Calculated properties

Task: estimate the DFT (r2SCAN) result for interstitial H at the Σ5 (210)[001] symmetric tilt grain boundary in rock-salt TiN (one solute atom per 0.80 nm²) (remark: not checked against measurements).
Answer: ground-state-site segregation energy from an interstitial site in bulk TiN (negative if energetically favourable) -2.80 eV